Computed values

RuOsB2 in P-6m2, no. 187 by r2SCAN -> elastic shear modulus 215 GPa, Young's modulus of elasticity 535 GPa
Mn2Co4AlSn in R-3m, no. 166 by r2SCAN -> elastic shear modulus 103 GPa, Young's modulus of elasticity 259 GPa
Cd5P2I4 in Pm, no. 6 by r2SCAN+rVV10 -> elastic shear modulus 9 GPa, Young's modulus of elasticity 24 GPa
Al3BC in P3m1, no. 156 by r2SCAN -> elastic shear modulus 41 GPa, Young's modulus of elasticity 108 GPa